Computed values

| Compound | Space group | System | Method | Remark | Result | experiment |
|---|---|---|---|---|---|---|
| Lu2Co(SO4)2(TeO3)2 | P-1 | neutral O vacancy | r2SCAN+U | - | change in net magnetic moment per vacancy 0.00 μ_B | - |
| Sc2Fe3Co | R-3m | - | r2SCAN, harmonic | - | lowest Γ-point optical phonon frequency (r2SCAN, negative if imaginary) 179 cm^-1; r2SCAN maximum zone-center phonon frequency without the nonanalytic correction 324 cm^-1; lowest r2SCAN phonon frequency at zone-boundary points q = G/2 (negative if imaginary) 125 cm^-1; r²SCAN minimum phonon frequency (negative if imaginary, otherwise set to 0) 0 cm^-1; ω_max (r2SCAN) 324 cm^-1; average phonon frequency (r2SCAN) 210 cm^-1 | - |
| Li5TaO5 | C2/m | - | r²SCAN | - | Wulff shape elongation 1.59; equilibrium crystal shape (ECS) flatness 1.16; percentage of total facet area from the dominant form in the equilibrium morphology 34 %; area-averaged γ of the equilibrium crystal shape (ECS) 0.89 J m-2; nanoparticle formation energy (size 5 nm) -2.456 eV per atom; sphericity of the Wulff shape 0.85 | - |
| Nb3Si5As | C2 | - | r2SCAN+rVV10 | - | modulus of rigidity 144 GPa; Young modulus 342 GPa | - |
| LaInTe2(0001) slab | R-3m | - | r2SCAN+rVV10 | - | surface energy σ 0.25 J m-2 | - |
| niobium monoxide (NbO) | Pm-3m | - | r²SCAN | - | mass per unit volume 7.23 g cm⁻³; decomposition energy ΔEd (compound minus competing phases) -51 meV per atom; energy of cohesion 6.85 eV per atom; D(EF) 0.35 per eV per atom | density = 7.27 g/cm³ (NaCl-related), cohesive energy = 7.3 eV per atom (heat of atomization of crystalline solid) |
| In2SiSe4 | I222 | - | HSE06 | - | theoretical VBM–CBM gap 1.99 eV | - |
| Sc11Nb3O24 | P1 | (-112) surface | r²SCAN | - | anion-site hydrogen adsorption energy ΔE_ads -0.01 eV | - |
| YAgF4 | P3 | - | r²SCAN | - | magnetic moment 0.00 μ_B/atom | - |
| Sm2SiO4(SeO4) | P-1 | - | r2SCAN+rVV10 | 4f levels left out | theoretical VBM–CBM gap 3.36 eV | - |
| Dy5Mo(BO3)6 | P-1 | (11-1) surface, on: cation | r²SCAN | - | ΔE_O* (metal/metalloid ion site) -1.21 eV | - |
| Sr2BeMnO5(141) slab | Imma | - | r²SCAN | - | surface energy σ 1.01 J m-2 | - |
| La6Rh5(11-20) slab | P-31c | - | r²SCAN | - | E_vac − EF 2.18 eV | - |
| HfFeAl | Cmcm | - | r²SCAN | - | maximum on-site magnetic moment 2.40 μ_B; saturation magnetic polarisation Js 0.36 T; absolute spin polarisation at the Fermi level 5 %; min(E_non-FM) − EFM 6 meV per magnetic atom | - |
| Sc7Pd39BeSn8Si | Imm2 | - | r²SCAN | - | cell volume per atom 16.9 Å³/atom | - |
| Sr6RhCu5As6 | P-62m | - | HSE06 | - | cell volume per atom 22.7 Å³/atom | - |